DFT results

Within r²SCAN, BeCu₃ in P4/mmm is found to have a formation enthalpy of -0.05 eV/atom.

Os₂Ge₃ in Pbcn was studied in r²SCAN, where its density ρ equals 12.90 g cm⁻³, its energy above the lowest-energy combination of other phases equals -4 meV per atom and its energy of cohesion equals 5.63 eV/atom. When it is measured, the density is 12.82 g/cm³ (orthorhombic Ru2Ge3 type, X-ray density).

Within r2SCAN+rVV10, TlTeI3 in P21/c is found to have a K0 of 14 GPa.

Zn₄MgSe₅ in I4̄ (temperature: 900, bands: hse06, carriers: electrons, doping: 19) was studied in AMSET without the carriers' screening of phonons (r2SCAN's bands fitted to HSE06's, with spin-orbit coupling), where its AMSET-predicted Seebeck coefficient α at 900 K for 10¹⁹ cm⁻³ electron doping equals -212 μV K⁻¹, its AMSET-calculated power factor (PF) at 900 K, maximised over electron concentration equals 4.8 μW/(cm K²), its maximum n-type power factor along the best axis at 900 K (AMSET) equals 4.8 μW/(cm K²), its AMSET peak σS² along the most favourable axis divided by σS² along the least favourable axis at equal n-type doping and 900 K equals 1.0 and its maximum figure of merit zT under electron doping at 900 K using an assumed lattice thermal conductivity equals 0.34.

Ni₁₃Sr₁₈O₄₂ in P1 was studied in Meep, on r2SCAN+U with the gap of HSE06, where its polarization extinction ratio (PER) of the wire grid at 248 nm equals 13.0 dB and its wire-grid polarizer transmittance at 248 nm equals 49 %.

AuBaO₂ in C2/m was studied in r²SCAN, where its net spin moment equals 0.00 μ_B/atom.

GaZnTlO₄ in R3m was studied in r²SCAN, where its K0 equals 165 GPa.

Fe5Ni4 in I4/mmm (double counting: fixed, bands: r2scan, kelvin: 600) was studied in r2SCAN+DMFT at 600 K with a fixed double counting, where its resistivity change with the assumed scattering rate scaled by 0.1 equals 6 %, its DMFT-calculated S²/ρ in the PM phase at 600 K equals 0.1 μW/(cm K²) and its paramagnetic DMFT electronic thermal conductivity at 600 K equals 17.9 W/m-K.

Cu₃Zr₄ in I4/mmm was studied in r²SCAN, where its volume equals 18.2 Å3/atom.

Within r2SCAN+rVV10, Nd2(CN2)3 in C2/m is found to have a G of 36 GPa and an E-modulus of 98 GPa.

Within r²SCAN, PmLiTe₂ in P3m1 (temperature: 300) is found to have a LTC in the direction of easiest heat flow at 300 K from the phonon Boltzmann equation at the r2SCAN level of 4.94 W/m-K, an average LTC at 300 K excluding isotope scattering, from r2SCAN Boltzmann transport calculations of 4.19 W/m-K, a relative weight of four-phonon processes in the scattering of heat-conducting phonons at 300 K (r2SCAN Boltzmann transport) of 12.9 %, a phonon mean free path at 50% cumulative lattice thermal conductivity at 300 K (BTE, r2SCAN) of 56.9 nm, a r2SCAN-BTE κl ∥ a at 300 K of 4.94 W/m-K and a b-axis κl at T = 300 K obtained by solving the BTE with the r²SCAN functional of 4.94 W/m-K.

Ga₂Se₅ in I4/m (wavelength: 248) was studied in HSE06 with independent particles, at long wavelengths, where its zero-frequency refractive index n(0) from HSE06 bands in the IPA equals 2.99 and its Δn(ω→0) (IPA on HSE06 bands) equals 0.642.

The (100) surface of zircon-type CrHoO₄ was studied in r²SCAN, where its surface energy equals 0.64 J/m².

Within r2SCAN+rVV10, HgPb2Sb2 in I4/mmm is found to have a net spin moment of 0.00 μ_B/atom.

Cd₂Ge₂AsP₃ in C2 was studied in r²SCAN, where its LTC in the direction of easiest heat flow at 300 K from the phonon Boltzmann equation at the r2SCAN level equals 11.26 W/m-K.

Within r²SCAN, GaZn₃Nd₄ in R3̄m is found to have a density ρ of 7.03 g cm⁻³, an energy above the lowest-energy combination of other phases of 18 meV per atom and a DOS at the Fermi level of 1.14 per eV per atom.

Within G0W0 from r2SCAN (with r2SCAN's spin-orbit coupling added), BeZn₃Se₄ in P4̄3m is found to have a calculated smallest direct gap from G0W0 with spin-orbit coupling of 3.28 eV and a calculated offset of the smallest direct gap above the band gap in G0W0 with SOC of 0.00 eV.

Bi₂CdBa₂ in Cmc2₁ was studied in r2SCAN+rVV10, where its volume equals 39.3 Å3/atom.

The (110) surface of W₇Ti in Im3̄m was studied in r²SCAN, where its surface energy equals 3.37 J/m².

Within r²SCAN, the (111) surface of Ni₄CuSe₈ in F4̄3m is found to have a surface energy of 0.51 J/m².

BeB2C2 in Pmmn was studied in r2SCAN+rVV10, where its G equals 164 GPa and its E-modulus equals 389 GPa.

WLi₂S₄ in I4̄2m was studied in PBEsol, with HSE06's band energies, where its share of electron resistivity from LA and TA phonon scattering (nearest 5%) equals 35 %, its τm (electrons) equals 27 fs, its electron mobility along the highest-mobility axis (full matrix elements) equals 67 cm²/(V s), its absolute value of the Seebeck coefficient S at n = 10¹⁸ cm⁻³ (n-type, same model) equals 420 μV K⁻¹, its DOS effective mass m*d of electrons with HSE06 band energies equals 0.80 m_0 and its μe ⊥ c equals 54 cm²/(V s).

Within r2SCAN+rVV10, Sn₂Hg₃Ag₄Se₉ in P1 is found to have a net spin moment of 0.00 μ_B/atom.

AlGaAsP in R3m was studied in HSE06, where its calculated electronic band gap equals 2.10 eV.

Ge5Te6 in R-3m was studied in r2SCAN+rVV10, where its phonon mean free path at 50% cumulative lattice thermal conductivity at 300 K (BTE, r2SCAN) equals 10.3 nm and its relative weight of four-phonon processes in the scattering of heat-conducting phonons at 300 K (r2SCAN Boltzmann transport) equals 12.3 %.

Within r2SCAN+rVV10, SnPd₂Se₃ in P3̄m1 is found to have a K0 of 68 GPa.

The (112̄3) surface of Nb₂Sr₃O₈ in R3̄m was studied in r2SCAN+rVV10, where its surface energy equals 0.86 J/m².

Within r²SCAN, Ga₂Si₂O₇ in P2₁/c is found to have a static εr of 8.2.

Within r2SCAN+U with the gap of HSE06, with independent particles, perovskite CrYO₃ is found to have an imaginary refractive index k of the film at 193 nm of 0.61 and an optical constant n of the film at a wavelength of 193 nm of 2.62.

Within r²SCAN, HfLi₂N₂ in P3̄m1 is found to have a density ρ of 7.41 g cm⁻³, an energy above the lowest-energy combination of other phases of -111 meV per atom and an energy of cohesion of 5.18 eV/atom.

WMnMg₂O₆ in R3 was studied in r2SCAN+U, where its largest local moment equals 4.10 Bohr magnetons, its saturation magnetization equals 0.00 T and its magnetic energy difference ΔE = E_other − EFM (lowest-energy other order) equals -3 meV per magnetic atom.

Within r²SCAN, IrCa₂Sr in Pnma is found to have a formation enthalpy of -0.26 eV/atom.